{"compound": "tetragonal Sn(110) contact to cubic ZnS(110)", "method": "r²SCAN+rVV10 with HSE06 band edges", "remark": "this method failed a lab check: a barrier's change between two metals on one substrate", "electron barrier [eV]": 1.71, "hole barrier [eV]": 1.69}
{"compound": "Cmcm ZrSi(010) on Fm-3m SrO(100)", "method": "r²SCAN+rVV10 with HSE06 band edges", "remark": "this method failed a lab check: a barrier's change between two metals on one substrate", "electron barrier [eV]": 2.76, "hole barrier [eV]": 2.01}
{"compound": "hexagonal Ru(0001) contact to orthorhombic perovskite LaCrO3(110)", "method": "r²SCAN+rVV10 with HSE06 band edges", "remark": "this method failed a lab check: a barrier's change between two metals on one substrate", "electron barrier [eV]": 2.66, "hole barrier [eV]": 1.75}
{"compound": "Fd-3m NdPt2(110) on F-43m GaP(110)", "method": "r²SCAN+rVV10 with HSE06 band edges", "remark": "this method failed a lab check: a barrier's change between two metals on one substrate; 4f levels left out", "electron barrier [eV]": 1.31, "hole barrier [eV]": 0.904}
{"compound": "hexagonal close-packed Os(0001) contact to cubic ZnSe(111)A", "method": "r²SCAN+rVV10 with HSE06 band edges", "remark": "this method failed a lab check: a barrier's change between two metals on one substrate", "electron barrier [eV]": 1.46, "hole barrier [eV]": 0.877}
{"compound": "pyrite CuS2(100) contact to cubic Li2Te(111)", "method": "r²SCAN+rVV10 with HSE06 band edges", "remark": "this method failed a lab check: a barrier's change between two metals on one substrate", "electron barrier [eV]": 2.88, "hole barrier [eV]": 0.0350}
{"compound": "monoclinic Ta2Se3(10-1) contact to cubic MgS(100)", "method": "r²SCAN+rVV10 with HSE06 band edges", "remark": "this method failed a lab check: a barrier's change between two metals on one substrate", "electron barrier [eV]": 2.43, "hole barrier [eV]": 1.41}
{"compound": "monolayer WS2 on VS2", "method": "r²SCAN+rVV10 with HSE06 band edges", "remark": "this method failed a lab check: a barrier's change between two contacts, against spectra", "electron barrier [eV]": 1.61, "hole barrier [eV]": 0.459}
{"compound": "Sb(0001)–ZnO(10−10) (wurtzite type) interface", "method": "r²SCAN+rVV10 with HSE06 band edges", "electron barrier [eV]": 0.388}
{"compound": "hexagonal Zr(10-10) contact to λ-LaBO3(101)", "method": "r²SCAN+rVV10 with HSE06 band edges", "remark": "this method failed a lab check: a barrier's change between two metals on one substrate", "electron barrier [eV]": 1.75, "hole barrier [eV]": 4.99}
{"compound": "W(110) on BeO(11−20) (wurtzite structure)", "method": "r²SCAN+rVV10 with HSE06 band edges", "electron barrier [eV]": 5.01}
{"compound": "I4/mmm NbGa3(001) on P4/nmm LaSF(001)", "method": "r²SCAN+rVV10 with HSE06 band edges", "remark": "this method failed a lab check: a barrier's change between two metals on one substrate", "electron barrier [eV]": -0.0526, "hole barrier [eV]": 2.41}
{"compound": "cubic TiN(100) contact to B1 KF(100)", "method": "r²SCAN+rVV10 with HSE06 band edges", "remark": "this method failed a lab check: a barrier's change between two metals on one substrate", "electron barrier [eV]": 1.66, "hole barrier [eV]": 6.74}
{"compound": "hexagonal MnAs(10-10) contact to cubic ZnS(100)", "method": "r²SCAN+rVV10 with HSE06 band edges", "remark": "this method failed a lab check: a barrier's change between two metals on one substrate", "electron barrier [eV]": 1.70, "hole barrier [eV]": 1.71}
{"compound": "cubic Fe(111) contact to cubic Si(111)", "method": "r²SCAN+rVV10 with HSE06 band edges", "remark": "this method failed a lab check: a barrier's change between two metals on one substrate", "electron barrier [eV]": 0.230, "hole barrier [eV]": 0.885, "observed": "Fe on Si: Schottky barrier for electrons 0.65 eV"}
{"compound": "1L-PtTe2/Ti2CCl2", "method": "r²SCAN+rVV10 with HSE06 band edges", "remark": "this method failed a lab check: a barrier's change between two contacts, against spectra", "electron barrier [eV]": 0.893, "hole barrier [eV]": -0.242}
{"compound": "face-centered cubic Ag(111) contact to rhombohedral LiCoO2(0001)", "method": "r²SCAN+rVV10 with HSE06 band edges", "remark": "this method failed a lab check: a barrier's change between two metals on one substrate", "electron barrier [eV]": 2.49, "hole barrier [eV]": 1.76}
{"compound": "1L-antimonene/Ta2Se", "method": "r²SCAN+rVV10 with HSE06 band edges", "remark": "this method failed a lab check: a barrier's change between two contacts, against spectra", "electron barrier [eV]": 0.545, "hole barrier [eV]": 0.924}
{"compound": "cubic Laves phase YNi2(111) contact to trigonal La2O3(0001)", "method": "r²SCAN+rVV10 with HSE06 band edges", "remark": "this method failed a lab check: a barrier's change between two metals on one substrate", "electron barrier [eV]": 1.28, "hole barrier [eV]": 3.99}
{"compound": "cubic Laves phase ScNi2(110) contact to antiferroelectric PbZrO3(100)", "method": "r²SCAN+rVV10 with HSE06 band edges", "remark": "this method failed a lab check: a barrier's change between two metals on one substrate", "electron barrier [eV]": 0.225, "hole barrier [eV]": 3.31}
{"compound": "bct In(110) contact to cubic Cu3TaS4(100)", "method": "r²SCAN+rVV10 with HSE06 band edges", "remark": "this method failed a lab check: a barrier's change between two metals on one substrate", "electron barrier [eV]": 1.11, "hole barrier [eV]": 1.74}
{"compound": "Fm-3m NdSb(100) on Ia-3 In2O3(100)", "method": "r²SCAN+rVV10 with HSE06 band edges", "remark": "this method failed a lab check: a barrier's change between two metals on one substrate; 4f levels left out", "electron barrier [eV]": -0.644, "hole barrier [eV]": 3.25}
{"compound": "Sn(100) on SrSnO3(001) (orthorhombic perovskite structure)", "method": "r²SCAN+rVV10 with HSE06 band edges", "electron barrier [eV]": 0.418}
{"compound": "face-centered cubic Pt(100) contact to cubic AlAs(100), coincidence cell 2", "method": "r²SCAN+rVV10 with HSE06 band edges", "remark": "this method failed a lab check: a barrier's change between two metals on one substrate", "electron barrier [eV]": 1.26, "hole barrier [eV]": 0.716, "observed": "Pt on AlAs (zincblende): Schottky barrier for electrons 1 eV (300 K)"}